Simulation summary

According to r2SCAN ΔSCF, a pair made of Be at the Si position and Ti at the Si position in 4H-SiC (4H polytype, charge -2, on the Si site with 4 C at 1.89 to 1.90 Å and the Si site with 4 C at 1.88 to 1.89 Å, atom: C with 2 Si at 1.81 Å, 1 Be at 1.91 Å and 1 Ti at 1.93 Å, 1.9 Å from the defect) (remark: such values missed their lab check) has a C 1s XPS chemical shift vs. the equivalent site in the defect-free crystal of -2.11 eV, a C 1s core-level shift with respect to the site-averaged pristine bulk value of -2.14 eV, a C 1s initial-state CLS vs. the equivalent site in defect-free bulk of -1.87 eV and a core-hole screening component of the carbon 1s XPS chemical shift vs. the same crystallographic site in the defect-free crystal of -0.24 eV.